Computed values

According to DFT-PBEsol, the (32-53) twin boundary in hcp Zr (remark: not checked against measurements; a lower structure may exist; may depend on the cell's size) has a work of separation into two free surfaces of 3.23 J m⁻².
According to ωB97M-V//ωB97X-D3(BJ), gaseous Pt(PF3)4 (name: tetrakis(trifluorophosphine)platinum) has a P 3p character of the excess-electron orbital in the relaxed anion of 62 %, a F 2p character of the excess-electron orbital in the relaxed anion of 22 %, a P 3s character of the excess-electron orbital in the relaxed anion of 6 %, an excess-electron MO fraction outside the free atoms' occupied AO shells (optimized anion) of 7 % and a root-mean-square orbital radius r$_{rms}$ of the excess electron (relaxed anion) of 2.1 Å.